ordered In$_{0.5}$Ga$_{0.5}$S$_{0.75}$Te$_{0.25}$ (space group P3m1, No. 156) by LDA → theoretical band-gap energy 0.27 eV